According to r²SCAN, IrWO5(110) (#38) (film 6.8 angstroms in thickness) has a work function φ of 6.67 eV.